Simulation summary

With ωB97M-V//ωB97X-D3(BJ), we obtain for the VBr2 + Br⁺ + 2e⁻ channel in the electron ionization of gas-phase VBr3 (remark: not checked against measurements) a thermodynamic threshold (T = 0 K) of 14.35 eV.